DFT results

[r²SCAN] amorphous Ga-Zn oxide (Ga:Zn = 1:2), Zn atom (bonded to 4 O at 1.94 to 2.13 Å), defect-free, quenched sample 2 (remark: such values missed their lab check; a learned potential made the glass): ⁶⁷Zn NMR quadrupolar coupling parameter C_Q = 31.4 MHz, EFG tensor asymmetry = 0.25